{"compound": "Ba3 O7 Sr4", "space_group": "Immm, #71", "system": "lead on the strontium site (Pb_Sr) (site 2 of 2), 1 in 8", "method": "DFT-HSE06", "calculated maximum gap around the Fermi energy [eV]": 3.711, "calculated E_gap (HOMO-LUMO) [eV]": 3.711}
{"compound": "Al4 N8 Sc3 Y1", "space_group": "Cm, #8", "system": "neutral scandium vacancy defect (Vac_Sc) (site 2 of 3), 64-atom cell, from the pure elements", "method": "DFT-HSE06", "remark": "doubtful: it includes the strain energy of another functional's geometry", "E_form [eV]": 10.46}